DFT results

- francium rubidium telluride (FrRb3Te2) (No. 115), I-for-Te substitution (ITe), substitution level 1/8: TASK largest spin moment on one atom 0.016 μB
- AsCuGeZr (No. 129): r²SCAN+D3(BJ) density of states within about 0.4 eV of the Fermi level 0.170 states/eV per atom
- Al6P3As2Sb (Cm), Si substituting for Al (site 4 of 6), 1 in 36: PBEsol calculated widest gap near the Fermi level 0.677 eV, calculated gap between filled and empty levels 0.000 eV
- CaMgAsO4F (C2/c): HISS calculated widest gap near the Fermi level 7.439 eV, calculated gap between filled and empty levels 7.439 eV